We ran r2SCAN on As substituting for Si in plane 4 (site 3, 4 Si neighbors) at the a-Ti$_{0.50}$Si$_{0.50}$/Si interface, sample 7 and found that its volume added by the dopant is 2.26 Å³, its energy left once the dopant is taken out is 0.0012 eV and its volume change left once the dopant is taken out, in size is 0.011 Å³.